{"formula": "AgAlSnS4", "sg": "I-4", "xc": "DFT (PBEsol)", "C33 [GPa]": 49.67, "C44 [GPa]": 25.56, "νH": 0.287, "aggregate compressional wave velocity VP [km/s]": 3.827, "isotropic aggregate VS [km/s]": 2.090, "elastic Debye temperature θD [K]": 243.4}
{"formula": "HfIr3", "sg": "Pm-3m", "xc": "HISS", "remark": "without LO-TO splitting", "highest Γ-point phonon frequency [cm^-1]": 187}
{"formula": "tetragonal CuLa2Sr", "sg": "P4mm", "case": "on the lattice of SrLa2Ag", "xc": "HSE06 hybrid DFT", "calculated band gap [eV]": 0.00}
{"formula": "trigonal Ga2S3TeTl2", "sg": "P3m1", "xc": "HSE06+D3(BJ)", "conduction-band effective mass [m_e]": 0.13}
{"formula": "orthorhombic O8ScSr2Y3", "sg": "Pmn2_1", "xc": "DFT (PBEsol)", "average volume per atom [Å³ per atom]": 13.7}
{"formula": "tetragonal Ge13Si", "sg": "I-4m2", "xc": "PET-OMat-S (machine-learned potential)", "E_f [eV atom⁻¹]": 0.00}
{"formula": "monoclinic Ca2InO6Sb", "sg": "C2/m", "case": "-1.6% biaxial strain in the (100) plane", "xc": "MACE-MPA-0 (machine-learned potential)", "average volume per atom [Å³ per atom]": 12.9}
{"formula": "orthorhombic AgAt2H4Li5", "sg": "C222", "xc": "r2SCAN+D3(BJ)-ATM", "E_f [eV atom⁻¹]": -0.55}
{"formula": "r-BS", "sg": "R-3m", "xc": "HSE06 hybrid DFT", "remark": "doubtful: it includes the strain energy of another functional's geometry", "E_f [eV atom⁻¹]": -0.46}
{"formula": "AgSbAsF12", "sg": "P1", "xc": "DFT-LDA", "remark": "doubtful: it includes the strain energy of another functional's geometry", "mixing energy relative to AgSb2F12 and AgAs2F12 in the P-1 structure [meV per atom]": 1.134}
{"formula": "Mg2Cd3S3Te2", "sg": "R3m", "case": "-0.8% uniaxial strain along [11-20]", "xc": "HSE06 hybrid DFT", "calculated band gap [eV]": 0.99}
{"formula": "monoclinic K4NiSe4Zn", "sg": "C2/m", "xc": "SevenNet-l3i5 (machine-learned potential)", "bulk modulus K [GPa]": 26}
{"formula": "orthorhombic Lu2PRu", "sg": "Amm2", "xc": "LDA (VWN)", "electronic DOS in a window of about ±0.2 eV centered on the Fermi energy [states/eV per atom]": 0.497, "Fermi-surface average of vF [10⁵ m/s]": 3.590}
{"formula": "tetragonal NiPdSn4", "sg": "P4/mmm", "xc": "DFT (PBEsol)", "bulk modulus K [GPa]": 93}
{"formula": "trigonal AlGeP", "sg": "P3m1", "xc": "DFT (PBEsol)", "lowest ω_opt(Γ) (< 0 if imaginary) [cm^-1]": 68.20}
{"formula": "Pd9Cd2In", "sg": "P-3m1", "xc": "PET-MAD-S 1.6 (machine-learned potential)", "bulk modulus K [GPa]": 140}